Calculated properties

According to r2SCAN+U, CoV3O8 [P1] (temperature: 300 K) has a size of cubic forces relative to harmonic forces in per cent for classical thermal motion of 15, a four-phonon share of heat-carrying phonon scattering in per cent of 9 and a coherence contribution to lattice thermal conductivity in percent of 15.

According to r2SCAN+rVV10, Ba4HfS6 [R-3c] (temperature: 600 K) has a size of cubic forces relative to harmonic forces in per cent for classical thermal motion of 25, a four-phonon share of heat-carrying phonon scattering in per cent of 8 and a coherence contribution to lattice thermal conductivity in percent of 23.

At the r2SCAN+rVV10 level, CsLaS2 [R-3m] (at 300 K) shows a size of cubic forces relative to harmonic forces in per cent for classical thermal motion of 22, a four-phonon share of heat-carrying phonon scattering in per cent of 11 and a coherence contribution to lattice thermal conductivity in percent of 2.

At the r2SCAN meta-GGA level, NaErS2 [R-3m] (temperature: 300 K) shows a size of cubic forces relative to harmonic forces in per cent for classical thermal motion of 20, a four-phonon share of heat-carrying phonon scattering in per cent of 9 and a coherence contribution to lattice thermal conductivity in percent of 2.